Ga3Zn (Pm-3m, #221), cell parameters taken from Au3Zn by PBEsol → average distance from each atom to its closest neighbor 2.843 angstrom, average distance from the Ga site to its 12 nearest neighbors 2.843 angstrom
ordered Sb2Se1.5Te1.5, atomically thin sheet, in-plane εxx = εyy = +1.5% by PBE → average distance from each atom to its closest neighbor 2.910 angstrom, geometric thickness (center to center of the outermost atoms) 7.483 angstrom, shortest Te–neighbor distance in the first coordination shell 3.010 angstrom, largest Te–ligand distance in the first coordination shell 3.155 angstrom
Ta3Mo2CrN6 (P3m1, #156), (0001) in-plane biaxial strain of +1%, no out-of-plane cell relaxation by PBEsol → average distance from each atom to its closest neighbor 2.162 angstrom, shortest Ta–neighbor distance in the first coordination shell 2.193 angstrom, largest Ta–ligand distance in the first coordination shell 2.223 angstrom
demicheleite-(Cl) (BiSCl) (Pnma), -4.5% uniaxial strain along [010], other dimensions held by PBE+D3(BJ) → average distance from each atom to its closest neighbor 2.741 angstrom, shortest Bi–neighbor distance in the first coordination shell 2.649 angstrom, largest Bi–ligand distance in the first coordination shell 2.924 angstrom